Formula; Case; Method; Remark; Activation barrier from the adsorbed reactant [eV]; Energy of the transition state less that on the clean surface, both relative to the gas [eV]
reaction Ru(EtCp)(dmpd)* → Ru(cyclo[C(CHCH3)CHCHCHCH])(dmpd)* + H* on Ru(0001) precovered with 3.8 NH per nm²; 1.59 nm² cell, dmpd: 2,4-dimethylpentadienyl; rev-vdW-DF2; this method missed its lab check on clean surfaces' barriers; 0.59; 0.87